{"formula": "tetragonal K₂AgAuH₆", "sg": "I4/mmm, no. 139", "xc": "DFT (PBEsol)", "remark": "doubtful", "ε∞ (isotropic average)": 8.673, "mean long-wavelength refractive index": 2.945}
{"formula": "half-Heusler TiPtGe", "sg": "F-43m", "xc": "HSE06 hybrid DFT", "atomic volume [Å³/atom]": 17}
{"formula": "orthorhombic Mg₂Zn₂S₃Te", "sg": "Amm2, no. 38", "case": "under uniaxial strain of -2.4% in the [010] direction", "xc": "HSE06 hybrid DFT", "atomic volume [Å³/atom]": 23}
{"formula": "Mo3WN4", "sg": "P-6m2", "xc": "revTPSS", "theoretical VBM–CBM gap [eV]": 0.0}
{"formula": "tetragonal ZrGa₂Al", "sg": "P4/mmm, no. 123", "xc": "HSE06 hybrid DFT", "remark": "without LO-TO splitting", "maximum zone-center phonon frequency (no LO-TO splitting) [1/cm]": 292}
{"formula": "Si6CGe5", "sg": "C2", "xc": "PET-OMAD-S (machine-learned potential)", "atomic volume [Å³/atom]": 19}
{"formula": "CsYTe2", "sg": "R3m", "xc": "DFT (PBEsol)", "remark": "without LO-TO splitting", "maximum zone-center phonon frequency (no LO-TO splitting) [1/cm]": 179}
{"formula": "tetragonal PbLaO₂Br", "sg": "I4mm, no. 107", "xc": "PET-OMAD-S (machine-learned potential)", "elastic stiffness c44 [GPa]": 12.55, "Poisson's ratio (Hill)": 0.227, "polycrystalline longitudinal sound velocity [km/s]": 3.123, "S-wave velocity of the polycrystalline material [km/s]": 1.857, "Debye temperature ΘD from the average sound velocity [K]": 220.9}
{"formula": "hexagonal Ca₃AuAl₃Ge₂", "sg": "P6̄2m, no. 189", "xc": "SOGGA", "atomic volume [Å³/atom]": 20}
{"formula": "tetragonal La₄SnS₃", "sg": "I4/mmm, no. 139", "xc": "PET-OMat-S (machine-learned potential)", "elastic stiffness c44 [GPa]": 20.76, "max. Γ phonon freq. (computed cell) [1/cm]": 255.9, "Poisson's ratio (Hill)": 0.279, "polycrystalline longitudinal sound velocity [km/s]": 4.438, "S-wave velocity of the polycrystalline material [km/s]": 2.459, "Debye temperature ΘD from the average sound velocity [K]": 268.1}
{"formula": "cubic NbMo₃", "sg": "Fm3̄m, no. 225", "xc": "HSE06 hybrid DFT", "density of states within about 0.2 eV of the Fermi energy [states/eV per atom]": 0.418, "mean Fermi velocity ⟨vF⟩ [10⁵ m/s]": 8.572, "G_VRH [GPa]": 114.9, "Young's modulus (Voigt–Reuss–Hill average) [GPa]": 301.1, "elastic stiffness c11 [GPa]": 490.1, "elastic stiffness c12 [GPa]": 151.4}
{"formula": "rhombohedral As₂SSe₂", "sg": "R3̄m, no. 166", "case": "+1.5% biaxial strain parallel to (0001)", "xc": "CHGNet 0.3.0+D3(BJ) (machine-learned potential)", "remark": "without LO-TO splitting", "maximum zone-center phonon frequency (no LO-TO splitting) [1/cm]": 206}